Formula & Method & Remark & Log10 of the backward rate constant in s⁻¹ (300 °C, per site at unit coverages) \\
\hline
carbon-depositing step CCN* → CN* + C* on mixed cobalt/silicon-terminated CoSi(100) & harmonic transition-state theory on rev-vdW-DF2 & this method missed its lab check on barriers; the surface itself rearranges & 4.4 \\
dissociation of adsorbed CCCHCC to adsorbed CHCC and C2 on Sc/Si-terminated ScSi(010) (c < a < b setting) & harmonic transition-state theory on RPBE//rev-vdW-DF2 & the program warned about an electronic state & 0.0 \\
CH$_3$NCH$_2$ + O → CH$_3$NCH + OH reaction with all species adsorbed on Cu(111) & harmonic transition-state theory on rev-vdW-DF2 & this method missed its lab check on barriers & 4.9 \\
Mo(C$_6$H$_6$)(CO)$_2$* → Mo(C$_6$H$_6$)(CO)* + CO* on Mo(110) & harmonic transition-state theory on rev-vdW-DF2 & this method missed its lab check on barriers; close to its periodic image, so may depend on the cell's size; the saddle has no imaginary mode on a rigid slab; the barrier may be too low, as DFT didn't follow the whole path & 5.7 \\